Formula, Space group, Case, Theory, Remark, Result, measured
manganese metal, Fm-3m, -, PBE, doubtful, C44 179.4 GPa; Poisson's ratio (Voigt–Reuss–Hill average) 0.297; polycrystalline longitudinal sound velocity 7.411 km s⁻¹; polycrystalline transverse sound velocity 3.985 km s⁻¹; Debye temperature (elastic) 599.2 K, "Mn (A12, I-43m): transverse speed of sound 3280 m/s, or 3.28 km/s; Mn (phase not stated): Debye temperature 410 K (calorimetric, low temperature); Mn (α, I-43m): longitudinal speed of sound 5560 m/s (293 K); Mn (α, complex cubic, I-43m): Poisson's ratio 0.24"
ordered In₀.₂₅Ga₀.₇₅Se₀.₅S₀.₅, P3m1, -, MACE-MPA-0+D3(BJ) (machine-learned potential), -, C44 15.66 GPa, -
Ga3ScO6, R3, on the lattice of Ga3AlO6, GFN1-xTB (tight binding), -, C44 22.37 GPa; Poisson's ratio (Voigt–Reuss–Hill average) 0.367; polycrystalline longitudinal sound velocity 5.265 km s⁻¹; polycrystalline transverse sound velocity 2.411 km s⁻¹; Debye temperature (elastic) 371.4 K, -
magnesium tin nitride, P3m1, -, vdW-DF-C09, -, C44 41.65 GPa, -
CuAu-I ordered In₀.₅Ga₀.₅As, -, -, PBEsol, doubtful, C44 41.55 GPa; Poisson's ratio (Voigt–Reuss–Hill average) 0.292; Vickers hardness (empirical model) 4.576 GPa; polycrystalline longitudinal sound velocity 4.355 km s⁻¹; polycrystalline transverse sound velocity 2.358 km s⁻¹; Debye temperature (elastic) 266.3 K, -
NaLaTiO4, I4mm, -, SevenNet-l3i5 (machine-learned potential), -, C44 55.85 GPa; Poisson's ratio (Voigt–Reuss–Hill average) 0.318; polycrystalline longitudinal sound velocity 6.518 km s⁻¹; polycrystalline transverse sound velocity 3.364 km s⁻¹; Debye temperature (elastic) 475.1 K, -
ordered CdSn₀.₅Si₀.₅O₃, R3, -, MACE-MPA-0 (machine-learned potential), -, C44 21.27 GPa; Poisson's ratio (Voigt–Reuss–Hill average) 0.358; polycrystalline longitudinal sound velocity 5.503 km s⁻¹; polycrystalline transverse sound velocity 2.587 km s⁻¹; Debye temperature (elastic) 377.2 K, -
ordered Ga₀.₅Al₀.₅Bi, P-4m2, on the lattice of GaAlSb2, optB88-vdW, doubtful, C44 22.53 GPa; Poisson's ratio (Voigt–Reuss–Hill average) 0.363; polycrystalline longitudinal sound velocity 3.396 km s⁻¹; polycrystalline transverse sound velocity 1.574 km s⁻¹; Debye temperature (elastic) 169.3 K, -